Computed values

K3Ag3BiP (R3m) / DFT-LDA (remark: doubtful: it includes the strain energy of another functional's geometry) / mixing energy relative to K$_{3}$Ag$_{3}$Bi$_{2}$ and K$_{3}$Ag$_{3}$P$_{2}$ in the R$\bar{3}$m structure: 15.74 meV atom⁻¹